Q: What does rev-vdW-DF2 give for F/NiSi(111) adlayer system with atomic F on the mixed Ni/Si termination (simulation cell of 1.16 nm² in the surface plane) (remark: not checked against measurements; the surface itself rearranges; at best metastable in rev-vdW-DF2; lies above a mixture of thinner and denser layers in rev-vdW-DF2; may be far too high, as forms that rebuild the surface were set aside)?
A: The E_form per adsorbate (mean, 13.0 nm⁻², F₂(g) reference) is -3.71 eV.

Task: estimate the r2SCAN+rVV10 result for a surface O atom (bonded to Zn and Ga, and to Ti of the adsorbate; 0.6 Å below the adsorbate-free surface's top heavy atom) beside the adsorbed product of the step O-H* + Ti(NMe2)4 → O-Ti(NMe2)3* + HNMe2 on InGaZnO₄ (amorphous, 6.9 surface OH per nm²) (0.86 nm⁻² coverage) (remark: one small patch, and a learned potential made the glass; the surface is metastable, as it has a lower form; the product may have lower forms).
Answer: d_O-Zn 1.88 Å, d_O-Ga 1.94 Å and surface–adsorbate O–Ti bond length 1.98 Å

Task: estimate the BEEF-vdW on rescaled rev-vdW-DF2 geometries result for B_Ta in Ta(110) (site depth 4.6 Å) (remark: the same calculation in rev-vdW-DF2 missed its lab check on pure metals).
Answer: B-on-Ta defect formation energy E_f (chemical potentials: gas-phase BH₃ − 3/2 H₂ for B, elemental solid for Ta) 0.94 eV

Task: estimate the ωB97M-V/SMD//B3LYP-D4 with no outer waters result for aqueous [CrO2Cl2(H2O)2] (distorted octahedral, singlet).
Answer: Cr-Cl bond order (Wiberg) 0.62, Cr–oxo Wiberg bond index 1.95 and chromium–water Wiberg bond order (WBO) 0.17

Task: estimate the transition-state theory on rev-vdW-DF2//r2SCAN+rVV10 result for HfI4 adsorbed on a full inhibitor layer of ethanol (bound by EtOH → C2H5O* + ½ H2; 6.7 per nm²) on bare W(110) (1.48 nm² cell) (remark: not checked against measurements; with estimated vibrations).
Answer: log10 of the rate coefficient for molecular desorption in s⁻¹ at 150 °C 12.7

Task: estimate the r2SCAN+rVV10 result for Bi_3 on bare β-Mo₂N-type tetragonal W₂N(001) (without surface reaction) (remark: this method missed its lab check; the slab's magnetism may be an artefact; the surface is metastable, as it has a lower form).
Answer: energy of the heaped or upright form less the flat-lying form 3.51 eV

Task: estimate the r2SCAN-D4/SMD//B3LYP-D4 with no outer waters result for the aqueous conversion of [Cu(C6H5O7)(H2O)]²⁻ (roughly tetrahedral, singlet, ligand bound by 1 alcohol OH and 2 carboxyl O, protonated at coordinated alcohol O) to [Cu(C6H5O7)(H2O)2]²⁻ (tetrahedral, singlet, ligand bound by 1 alcohol OH and 1 carboxyl O, protonated at coordinated alcohol O) (balanced by liquid water; ligand, in any protonation state: citrate) (remark: not checked against measurements).
Answer: standard Gibbs energy change at 25 °C 6.9 kJ mol⁻¹

Task: estimate the optB88-vdW//rev-vdW-DF2 result for CH₂CHCHCH adsorbed on the Si-terminated (10-11) surface of hexagonal MoSi₂ (remark: the same calculation in rev-vdW-DF2 missed its lab check).
Answer: formation energy referenced to gas-phase CH₄ and H₂ 3.45 eV